Computed values

Q: What does r2SCAN+rVV10 give for a copper substitutional on nickel (site 3 of 3) in MnFe<sub>4</sub>Pt<sub>2</sub>Ni<sub>3</sub> (P4mm) (16.7% Cu doping)?
A: The D(E) averaged from about 0.4 eV below to about 0.4 eV above E<sub>F</sub> is 0.649 states/eV per atom, the near-E<sub>F</sub> spin polarization is -56.71 %, the net spin magnetization integrated over the cell is 37.16 μ_B and the largest atomic spin magnetic moment is 3.702 μ_B.